Formula; Case; Theory; Remark; Hydrogen binding energy with respect to interstitial H 5.2 Å into amorphous Al2O3 (positive = bound), Fermi level at the valence-band maximum of amorphous InGaZnO4 [eV]; H binding energy relative to interstitial H 5.2 Å into a-Al2O3, positive if bound, EF at midgap of a-InGaZnO4 [eV]; EB, positive when bound, relative to interstitial H 5.2 Å deep in amorphous Al2O3, EF = E_CBM of amorphous InGaZnO4 [eV]
La on Al's site with added H near the interface of amorphous Al2O3 on amorphous InGaZnO4; 1.1 Å into the amorphous Al2O3 from interface 1; HSE06; "one site in one model; includes a wider rearrangement of the stack; not checked against measurements"; 0.51; 0.51; 0.51